Q: What does optB88-vdW//r2SCAN+rVV10 give for the reaction O-H* + HfCp(NMe2)3 → O-Hf(C5H5)(NMe2)2* + HNMe2 (HfCp(NMe2)3 = (cyclopentadienyl)tris(dimethylamido)hafnium) at a full inhibitor layer of trimethoxy(phenyl)silane (bound by SiPh(OMe)3 + H* → SiC8H11O2* + CH4O; 2.5 per nm²) on amorphous HfO2 with 6.7 OH/nm² (1.19 nm² of surface per supercell) (remark: not checked against measurements; a structure isn't fully relaxed; from a constrained structure, not a true saddle; one patch of a glass that a learned potential made)?
A: The energy of the transition state with respect to the separated reactants is 5.13 eV, the activation energy from the adsorbed state is 6.19 eV and the TS energy on the inhibited surface relative to that on the uninhibited surface, each at its best site is 6.86 eV.

Q: What does rev-vdW-DF2//r2SCAN+rVV10 give for the reaction Ru(EtCp)2 → C14H17Ru* + H* (by C-H scission; Ru(EtCp)2 = bis(ethylcyclopentadienyl)ruthenium) at a full inhibitor layer of p-toluidine (bound by toluidine → C7H8N* + ½ H2; 4.0 per nm²) on bare Cu(111) (1.48 nm² cell) (remark: not checked against measurements)?
A: The energy of the transition state with respect to the separated reactants is 2.16 eV, the activation energy from the adsorbed state is 2.72 eV, the TS energy on the inhibited surface relative to that on the uninhibited surface, each at its best site is 1.82 eV and the reaction energy with the products still adsorbed, referenced to the separated reactants is 1.56 eV.